Calculated properties

At the GGA-PBEsol level, the band of the O-H stretch of hydrogen-bonded OH bonded to two Hf (one mode per cell) at the reacting site before the step O-H* + O-HfCl3* → (O)2HfCl2* + HCl (earlier: HfCl4 binds at O-H and loses Cl as HCl) on a-HfO₂ (6.7 OH/nm²) (1.2 nm² supercell) (remark: one small patch, and a learned potential made the glass) shows a mean length of the stretching bonds of 1.057 Å.

At the HSE06 ΔSCF on r²SCAN+rVV10 geometries level, a Cl atom (in ClMoO2; bonded to Mo) of the adsorbed product of the step S-H* + MoO2Cl2 → S-MoO2Cl* + HCl on SH/H-terminated Ge(100)-(2×1) (one of each per dimer, all SH on the same side of the dimer row) (at a coverage of 0.78/nm²) (remark: not checked against measurements; the product may have lower forms; less sure, as electrons probably drifted into a level that the hole pulls down) shows a core-level Cl 2p3/2 binding-energy shift (relative to Cl bonded to Mo in gaseous MoO2Cl2) of -2.33 eV.

According to r²SCAN-D4/SMD//B3LYP-D4 with no outer waters, the aqueous equilibrium [Ce(H2PO4)2(H2O)6]⁺ + H2PO4⁻ ⇌ [Ce(H2PO4)3(H2O)6] (ligand, in any protonation state: phosphate) (remark: the same calculation in ωB97M-V/SMD missed its lab check; the method's mean absolute error on like measurements is 10.1 log units; Ce's f orbital was held fixed, which can move it by several kJ/mol) has a log10 of the binding constant at 25 °C of 4.9.

At the HSE06-D3(BJ)//r²SCAN+rVV10 with a ωB97M-V cluster correction level, the reaction O-AlEt(OH)* + H2O → O-Al(OH)2* + C2H6 (co-reactant's ligand exchange; following O-H* + AlEt3 → O-AlEt2* + C2H6 and then O-AlEt2* + H2O → O-AlEt(OH)* + C2H6; the grafted Al is bonded to one O and one OH of the surface) on α-cristobalite SiO₂(101) at a hydroxyl coverage of 4.9 nm⁻² (one OH per silanol Si) (1.63 nm² surface cell) (remark: not checked against measurements) shows a reaction energy (from the separated reactants to the separated products) of -1.53 eV, a reaction energy (from the separated reactants to the adsorbed products, before desorption) of -1.81 eV and a desorption energy of the gaseous product of 0.29 eV.